When a recoiling B atom in BN (hexagonal BN structure, bonded to 3 N, 192-atom cell at 0 K, at r2SCAN+rVV10's lattice, kicked along [0.37 -1 0.63 0.62], 58° from pointing at a bonded neighbour, on a line that passes 0.6 Å from the N atom 4.1 Å ahead, one trajectory after a recoil of 39.1 eV) is calculated with r2SCAN (remark: not checked against measurements; run without spin, though a magnetic state lies lower), the total formation energy of the relaxed residual defects is 15.92 eV.
When the As recoil in ordered In0.5Ga0.5As (zinc blende, CuAu-type order, NN shell 2 Ga + 2 In, N = 144 atoms, 0 K, recoil at ~3° to [111] and 70° to the nearest bond, impact parameter 2.2 Å w.r.t. the As atom 3.3 Å ahead, one trajectory, E_recoil = 9.95 eV) is calculated with r2SCAN (remark: not checked against measurements), the total formation energy of the relaxed residual defects is 5.49 eV.